First-principles data

DFT (LDA) run on monoclinic InGa2AlAs4 [No. 12], neutral aluminum-on-gallium antisite, 32-atom supercell, elemental reference states (remark: doubtful: it includes the strain energy of another functional's geometry) finished: defect formation enthalpy ΔHf = -0.5 eV
PET-OMat-S (machine-learned potential) run on rhombohedral Si6C [No. 160], neutral silicon interstitial, 42-site supercell, μ_Si at the Si-rich limit finished: defect formation enthalpy ΔHf = 0.5 eV
r2SCAN+D4 run on monoclinic MgBeSe2 [No. 8], neutral selenium vacancy (next to 1 Be), 48-atom supercell, elemental reference states (remark: doubtful: it includes the strain energy of another functional's geometry) finished: defect formation enthalpy ΔHf = 4.3 eV
vdW-DF2 run on tetragonal La2Cu3AuAs4 [No. 115], neutral lanthanum vacancy, 40-atom supercell, elemental reference states (remark: doubtful: it includes the strain energy of another functional's geometry) finished: defect formation enthalpy ΔHf = 2.3 eV
DFT-PBEsol run on cubic CaLaInSn [No. 216], neutral tin-on-calcium antisite, 32-atom supercell, elemental reference states (remark: doubtful) finished: defect formation enthalpy ΔHf = 0.8 eV
DFT-HSE06 run on Ti4CuSi4 [C2/m], neutral Ti interstitial, 27-atom cell, from the pure elements (remark: doubtful: it includes the strain energy of another functional's geometry) finished: defect formation enthalpy ΔHf = 3.0 eV
r2SCAN+rVV10 run on Fe2Pt3 [Fdd2], neutral Pt vacancy (site 2 of 2), 30-atom cell, Pt-rich (remark: doubtful: it includes the strain energy of another functional's geometry) finished: defect formation enthalpy ΔHf = 1.8 eV
DFT-PBEsol run on monoclinic Ba3Pd2Ag7 [No. 12], neutral palladium vacancy, 36-atom supercell, elemental reference states finished: defect formation enthalpy ΔHf = 0.8 eV
DFT (LDA) run on Rb2CaCl2I2 [I4/mmm], neutral Rb interstitial, 35-atom cell, from the pure elements (remark: doubtful: it includes the strain energy of another functional's geometry) finished: defect formation enthalpy ΔHf = 0.8 eV
DFT-HSE06 run on rhombohedral Y5C [No. 166], neutral yttrium vacancy (site 3 of 3), 24-site supercell, μ_Y at the Y-rich limit (remark: doubtful: it includes the strain energy of another functional's geometry) finished: defect formation enthalpy ΔHf = 2.1 eV
r2SCAN+D4 run on monoclinic AgCu4Zn8 [No. 12], neutral zinc vacancy (site 3 of 4), 26-atom supercell, elemental reference states (remark: doubtful) finished: defect formation enthalpy ΔHf = 1.3 eV
r2SCAN+rVV10 run on trigonal SrMnTeO6 [No. 149], neutral manganese interstitial, 27-atom supercell, elemental reference states finished: defect formation enthalpy ΔHf = 0.0 eV
r2SCAN+rVV10 run on montebrasite (LiHAlPO5), neutral aluminum vacancy (site 1 of 2), 36-atom supercell, elemental reference states finished: defect formation enthalpy ΔHf = 13.9 eV
DFT-HSE06 run on orthorhombic Sr4Ga3Ge [No. 25], neutral gallium-on-germanium antisite, 32-atom supercell, elemental reference states (remark: doubtful: it includes the strain energy of another functional's geometry) finished: defect formation enthalpy ΔHf = 0.6 eV
DFT-PBEsol run on cubic Ir7Ga [No. 225], neutral carbon at an interstitial site, 32-site supercell, μ_Ga at the Ga-rich limit (remark: doubtful) finished: defect formation enthalpy ΔHf = 2.5 eV
PET-OMAD-S (machine-learned potential) run on hexagonal LaZnSi [No. 194], neutral lanthanum vacancy (site 2 of 2), 36-atom supercell, elemental reference states finished: defect formation enthalpy ΔHf = 3.3 eV